{"compound": "O_i at the 52.2° Σ75 (3 -4 0)/(2 -11 10) asymmetric GB in NiAl (CsCl type)", "system": "site at rank 128 of 141 in descending stability according to a machine-learned interatomic potential, solute atoms per area 0.81 nm⁻²", "method": "DFT-PBEsol", "remark": "not checked against measurements; counted from an added atom in the bulk, though it's lower there on a host's site; may depend on the cell's size", "segregation energy from an interstitial site in bulk NiAl (negative if bound) [eV]": -0.11}